Simulation summary

| crystal | case | functional | remark | result |
|---|---|---|---|---|
| a-InGaZnO4 (cooling rate 3 K/ps) | In atom (neighbours O at 2.06, 2.11, 2.13, 2.20, 2.26 and 2.39 Å; nearest metal In at 3.07 Å; 5.12 Å from the defect) at an O vacancy (charge +1; the missing O was bonded to 1 In, 1 Ga and 2 Zn; nearest metals Ga at 1.8 Å, Zn at 2.1 Å, Zn at 2.5 Å, In at 2.6 Å and Ga at 3.5 Å) | LAK on r2SCAN geometries | a learned potential made the glass; it may ionize in a larger cell; this form is never the stable one in HSE06 | s contribution to the local spin moment in the PAW sphere 0.003 electrons; p component of the local spin magnetization in the PAW sphere 0.002 electrons; d spin density integrated over the atom's PAW sphere 0.001 electrons |
| amorphous gallium zinc oxide with an atomic Ga:Zn ratio of 1:5 | O atom (neighbours Ga at 1.81 Å (which has 4 O), Zn at 1.91 Å (3 O), Zn at 1.95 Å (4 O); 5.72 Å from the defect) at an O vacancy holding one H (charge 0; as H on metal; the missing O was bonded to 4 Zn; nearest metals Zn at 1.8 Å, Zn at 1.8 Å, Zn at 2.2 Å, Zn at 2.7 Å and Zn at 3.3 Å) | HSE06 on r2SCAN geometries | a learned potential made the glass; it may ionize in a larger cell; this form is never the stable one in HSE06 | s contribution to the local spin moment in the PAW sphere 0.002 electrons; p component of the local spin magnetization in the PAW sphere 0.035 electrons |
| amorphous 4:2:3 indium-gallium-zinc oxide | In atom (neighbours O at 2.03, 2.08, 2.13, 2.18 and 2.30 Å; nearest metal Ga at 2.95 Å; 4.71 Å from the defect) at an O vacancy (charge +1; the missing O was bonded to 1 In, 1 Ga and 1 Zn; nearest metals Ga at 1.7 Å, In at 2.0 Å, Zn at 2.3 Å, In at 3.2 Å and Zn at 3.4 Å) | LAK on r2SCAN geometries | a learned potential made the glass; this form is never the stable one in HSE06 | s contribution to the local spin moment in the PAW sphere 0.001 electrons; p component of the local spin magnetization in the PAW sphere 0.002 electrons; d spin density integrated over the atom's PAW sphere 0.001 electrons |
| amorphous In-Ga-Zn oxide (In:Ga:Zn = 1:1:2) | In atom (neighbours O at 2.02, 2.05, 2.12 and 2.15 Å; nearest metal Zn at 3.14 Å; 3.97 Å from the defect) at an O vacancy holding one H (charge 0; as H on metal; the missing O was bonded to 2 Ga and 1 Zn; nearest metals Ga at 1.9 Å, Zn at 2.5 Å, Ga at 2.7 Å, Zn at 3.1 Å and Zn at 3.2 Å) | HSE06 on r2SCAN geometries | a learned potential made the glass; this form is never the stable one in HSE06 | s contribution to the local spin moment in the PAW sphere 0.002 electrons; p component of the local spin magnetization in the PAW sphere 0.001 electrons; d spin density integrated over the atom's PAW sphere 0.000 electrons |